## glassy Nb2O5, reaction Nb-O + HF → Nb-F + H-O of one molecule with one Nb-O bond, one 1.83 Å bond taken as typical, in a 136° Nb–O–Nb linkage with 5 O on the attacked Nb and 2 Nb on the leaving-group O, once the product has formed
r2SCAN+rVV10 results
remark: a learned potential made the glass; other bonds change too; the attacked bond doesn't fully break
Bader charge of the attacked Nb: 2.85 e
Bader charge of the leaving O: -1.28 e
Bader charge of the molecule's F: -0.72 e
Bader charge of the transferred H: 0.68 e